Computed values

Compound & Space group & Method & Remark & Result & measured \\
\hline
hexagonal close-packed Y & - & PBEsol & doubtful & ⟨v$_{F}$⟩ 2.657 10⁵ m/s & - \\
FeMn & No. 221 & r2SCAN & - & ⟨v$_{F}$⟩ 3.037 10⁵ m/s; spin polarization near the Fermi level -80.13 %; maximum site-projected spin moment 3.469 μB & - \\
ZnGeSb$_{2}$ & No. 115 & vdW-DF-cx & doubtful & ⟨v$_{F}$⟩ 5.243 10⁵ m/s & - \\
ε-TiH$_{2}$ & No. 139 & PBEsol & doubtful & ⟨v$_{F}$⟩ 2.403 10⁵ m/s & - \\
CrB-type CaSi & Cmcm & PBEsol & doubtful & ⟨v$_{F}$⟩ 3.469 10⁵ m/s & - \\
PtCoO$_{2}$ delafossite & - & PBEsol & - & ⟨v$_{F}$⟩ 6.388 10⁵ m/s & - \\
B2 IrAl & Pm-3m & PBEsol & - & ⟨v$_{F}$⟩ 3.947 10⁵ m/s & - \\
B2 CoFe & No. 221 & LDA & doubtful & ⟨v$_{F}$⟩ 3.112 10⁵ m/s & - \\
ordered Hf$_{0.5}$Zr$_{0.5}$N & No. 187 & PBEsol & doubtful & ⟨v$_{F}$⟩ 4.772 10⁵ m/s & - \\
face-centered cubic Cd & - & PBE+SOC & doubtful & ⟨v$_{F}$⟩ 13.45 10⁵ m/s & - \\
Heusler MnCo$_{2}$Si & - & revPBE & - & ⟨v$_{F}$⟩ 5.349 10⁵ m/s; maximum site-projected spin moment 2.812 μB & ordered moment = 3.57 μB (Heusler, for Mn) \\
B19 Mg$_{0.5}$Cd$_{0.5}$ & - & PBEsol & doubtful & ⟨v$_{F}$⟩ 9.025 10⁵ m/s & - \\